Simulation summary

We ran PBEsol on HSE06 geometries on Ca$_\text{i}$ in diamond cubic silicon (space group Fd$\bar{3}$m) (charge +1, spin 1/2, about C3v symmetry, nucleus: Si with 4 Si at 2.34 to 2.50 Å and 1 Ca at 2.83 Å, 2.83 Å from the atom with the most spin, mean of 3 alike) (remark: probably depends on the cell's size) and found that its atomic spin population (Voronoi partitioning) is 0.037 electrons. We ran ωB97M-V//r2SCAN+rVV10 on the reaction O-H* + HfCp2Me2 → O-Hf(C5H5)2Me* + CH4 (HfCp2Me2 = bis(cyclopentadienyl)dimethylhafnium) at a full inhibitor layer of butanethiol (bound by BuSH + OH* → C4H9S* + H2O; 3.3 per nm²) on a-HfO$_{2}$ slab with 6.7 surface OH per nm² (surface cell area 1.19 nm²) (remark: not checked against measurements; a surface atom is drawn up, over an unknown barrier; one patch of a glass that a learned potential made) and found that its reaction energy from the separated reactants to the adsorbed products is -0.49 eV. When gaseous GeCl4(NH3) is calculated with PBE0-D3(BJ), the μ is 5.63 D, the HOMO energy level is -8.53 eV, the computed ε$_{LUMO}$ − ε$_{HOMO}$ is 6.16 eV, the vibrational zero-point energy is 117.9 kJ/mol, the standard molar entropy at 298 K is 404 J/(mol K) and the harmonic IR peak position of the most intense band is 1209 cm^-1. We ran RPBE ΔSCF on r2SCAN+rVV10 geometries on an O atom (bonded to Mo) of intact adsorbed MoO2Cl2 on clean (110) surface of RuAl (at a coverage of 1.00/nm²) (remark: not checked against measurements; partly dissociated, with a bond stretched by over 18%; at best metastable, as a reacted form is lower) and found that its ΔBE(O 1s) vs. O bonded to Mo in MoO$_{2}$Cl$_{2}$(g) (adsorbate-free surface work function Φ added) is -3.64 eV. We ran r2SCAN+rVV10 on HfO$_{2}$, orthorhombic Pbca, antipolar, V_O site fraction 4.69%, uncompensated (fully relaxed Hf$_{32}$O$_{61}$ supercell) (remark: not checked against measurements) and found that its energy relative to the polar orthorhombic Pca2_1 phase is -19.7 meV per formula unit. When SiI$_{3}$CH$_{3}$* → SiI$_{2}$CH$_{3}$* + I* on the Si-terminated tetragonal MoSi$_{2}$(112) surface is calculated with RPBE//rev-vdW-DF2, the saddle-point energy with respect to the gaseous reactant is 0.66 eV. We ran ωB97X-D3(BJ) on gaseous GaI2 (name: gallium diiodide) and found that its Hirshfeld charge of the gallium atom is 0.28 e, its Hirshfeld partial charge on each iodine atom is -0.14 e, its Hirshfeld spin population on the Ga atom is 0.58 and its Hirshfeld spin population ρ$_{spin}$ of each I is 0.21. We ran r2SCAN+rVV10 on the reaction O-H* + MoOCl4 → O-MoOCl3* + HCl on methylated amorphous SiO$_{2}$ with 2.8 Si-CH$_{3}$/nm² and 1.4 OH/nm² (model of SiOCH) (surface cell area 1.45 nm²) (remark: one patch of a glass that a learned potential made; the slab may have a lower form) and found that its Bader charge of the reacting O atom at the transition state is -1.40 e, its Bader charge of the reacting H atom at the transition state is 0.53 e, its Bader charge of the reacting Mo atom at the transition state is 2.50 e and its Bader charge of the reacting Cl atom at the transition state is -0.58 e. When a single gas-phase pair of neutral Se and Ir atoms (lowest-energy state found, classical scattering from the repulsive branch, as a function of c.m. collision energy) is calculated with scalar-relativistic LDA (remark: not checked against measurements), the MTCS at 100 eV is 4.65 Å², the MTCS at 300 eV is 3.11 Å², the MTCS at 1000 eV is 1.77 Å² and the MTCS at 3000 eV is 0.988 Å². When an O atom (of a hydroxyl; neighbours Zn at 2.14 Å (which has 5 O), In at 2.18 Å (6 O), In at 2.37 Å (6 O); H at 0.967 Å; 0.97 Å from the defect) at interstitial H (charge +1; as a hydroxyl; nearest metals Zn at 2.5 Å, Zn at 2.6 Å, In at 2.7 Å, In at 2.8 Å and Ga at 2.9 Å) in amorphous In-Ga-Zn oxide (In:Ga:Zn = 1:1:2) is calculated with HSE06 ΔSCF on r2SCAN geometries (remark: a learned potential made the glass; includes a lasting rearrangement of the glass; without the cell's charged background, about 0.2 eV higher per unit of positive charge), the ΔBE(O 1s) relative to the O mean in the defect-free film is 1.56 eV. We ran B3LYP-D4/C-PCM on the first intermediate in the aqueous cleavage of the Si-N bond of Si(NH2)2F-NHSiH3 (a cluster model of silicon nitride) by F⁻ (6 further explicit waters, etchant at 1 mol/L, associative path; at this point: adduct) and found that its Si(central)–N(leaving) bond length is 1.757 Å, its new Si–O bond length is 1.920 Å and its angle between the newly formed bond and the leaving-group bond is 90 deg. When gaseous Co(C2H4)2 (name: bis(ethylene)cobalt) is calculated with binary-encounter-Bethe (BEB) theory on Hartree-Fock orbitals with an ωB97M-V threshold (remark: not checked against measurements; its ionization threshold is unsure; Hartree-Fock's electronic state may differ from DFT's; spin-contaminated), the total electron ionization cross section at 50 eV is 13.4 Å², the total electron ionization cross section at 70 eV is 14.1 Å², the total electron ionization cross section at 100 eV is 13.8 Å², the total electron ionization cross section at 200 eV is 11.3 Å², the total electron ionization cross section at 500 eV is 6.86 Å² and the total electron ionization cross section at 1000 eV is 4.24 Å².